crystal & symmetry & system & method & remark & result \\
\hline
aqueous-phase Ge–H bond breaking by the HF₂⁻ ion in GeH(GeH₃)₂-H (a molecular model of germanium) & - & no further explicit waters, etchant at 1 mol/L, direct path with no adduct & ωB97M-V/C-PCM//B3LYP-D4 & this method missed its lab check; with so few waters the separated reactants lie too high, so the etchant seems too reactive & G_rel of the reactant complex (RC) at 25 °C, with the infinitely separated reactants set to zero 26.8 kJ mol⁻¹; relative Gibbs free energy of the TS for Ge–F formation, Ge–H cleavage and H transfer at 25 °C (separated reactants = 0) 125.6 kJ mol⁻¹; relative free energy of the product complex (PC) at 25 °C, with the sum of the isolated reactants set to zero 15.0 kJ mol⁻¹ \\
m-phase Hf₀.₅Zr₀.₅O₂ (P21/c) containing indium at 6.25% and tantalum at 6.25% of all cations & - & stress-free, one quasi-random Hf14Zr14In2Ta2O64 cell & HSE06 & not checked against measurements & shortest axis of the pseudocubic unit cell 5.134 Å; intermediate pseudocubic lattice constant 5.177 Å; longest cell edge in the pseudocubic setting 5.313 Å \\
zinc-blende InAs & F-43m & Siᵢ defect & HSE06 & - & dNN(Si–As) at q = +2 2.54 Å \\
(111) surface of silicon with one H atop every top-layer Si atom & - & etch step (*Si)GeBr3 + H(g) → *Si• + GeHBr3(g) (H• breaking the last Ge-Si back bond, from the Ge side), 1.15 nm² cell & rev-vdW-DF2//r2SCAN+rVV10 & r2SCAN+rVV10 missed its lab check on barriers; its electronic state is in doubt; semilocal DFT tends to lower or remove radicals' barriers; the saddle covers only a later part of the step; the saddle covers only part of the step & ETS − E_products(ads) 0.54 eV \\
gaseous Mo(C4H6)(CO)3 & - & name: (butadiene)tricarbonylmolybdenum & ωB97M-V//ωB97X-D3(BJ) & - & E(cation//cation) − E(cation//neutral) -0.34 eV; anion energy change on optimisation from the neutral molecule's geometry -0.27 eV \\
bare TiN(100) & - & reaction MoO2Cl2 → MoO2Cl* + Cl* at a full inhibitor layer of acetylacetone (enol) (bound by Hacac → C5H7O2* + ½ H2; 3.4 per nm²), less one molecule per cell,, 1.78 nm² cell, gas at 10 Pa & transition-state theory on optB88-vdW//r2SCAN+rVV10 & not checked against measurements; from a constrained structure, not a true saddle; its electronic state is in doubt; the adsorbed precursor is ionized, so this holds only at about one per cell; the rate leaves out the wait in a deeper state, so may be far too fast; the top may be a constrained point on the way into the layer; with estimated vibrations & log10 of the net turnover frequency in s⁻¹ at 250 °C, neglecting competing reactions 4.2; log10 of the net turnover frequency in s⁻¹ at 400 °C, neglecting competing reactions 4.1; log10 of the net turnover frequency in s⁻¹ at 550 °C, neglecting competing reactions 3.8 \\
wurtzite AlN with Mg on 12.5% of the cation sites and Si on 12.5% of the cation sites & - & stress-free, one quasi-random Al36Mg6Si6N48 cell, uniform polarization reversal through the layered hexagonal structure & r2SCAN & the same calculation in r2SCAN+rVV10 missed its lab check; real films switch at far lower fields & intrinsic coercive field for forward switching, from the steepest slope of the energy path 33.1 MV/cm; intrinsic coercive field for backward switching, from the steepest slope of the energy path 32.6 MV/cm \\
GaInZnO₄ & R3m & Fe_In defect, ordered model, charge +2, 3 unpaired electrons, no free-carrier scattering, 1e20 defects/cm³, averaged over directions & PBEsol (partly with r2SCAN force constants) + T-matrix and Boltzmann transport & the same calculation in r2SCAN missed its lab check on dopants that give free carriers; the defect's scattering is probably a little low; leaves out scattering by the defect's spin or reorientation; the change in the bonds probably reaches beyond the atoms calculated; the real, disordered material conducts heat much less well; probably a little high, from the phonon mesh & lattice thermal conductivity reduction at 300 K 21 %; defect contribution to the thermal resistivity at 300 K 12 m K/kW \\